## potassium thorium oxide K4ThO4 (C2/m, monoclinic), neutral oxygen self-interstitial (O_{i}), 27 atoms per supercell, pure elements as reference
DFT-PBEsol results
E_f: 0.0 eV

## Sr-Ca-Ga compound SrCa2Ga2 (I4/mmm, tetragonal), lanthanum substitutional on strontium (La_{Sr}), 1 out of 5
DFT-PBEsol results
energy of substitution: 0.0 eV